Calculated properties

bare C54-TiSi2(001), reaction butanal → C4H7O* + H* (by C-H scission), 1.57 nm² cell / rev-vdW-DF2//r²SCAN+rVV10 (remark: not checked against measurements; other bonds change too; the slab has a lower form) / annealed-surface reaction energy, separated reactants to adsorbed products -1.98 eV